| Compound | System | Functional | Remark | Defect–wall interaction energy, with attraction counted as positive [eV] | Magnitude of ΔE between the domains on either side of the wall [eV] |
|---|---|---|---|---|---|
| V_O point defect at the 180° DW on (010) in o-HfO$_{2}$ (Pca2_1) | with the tetragonal pattern kept and the polar layers in register, at -2% biaxial strain across the polar axis, charge 0, defect at (0.25, 0.75, 0.25) of the non-polar parent's cell, 3-fold O site, one defect per 52 Å² of wall | r²SCAN on r²SCAN+rVV10 geometries | not checked against measurements | 0.066 | 0.000 |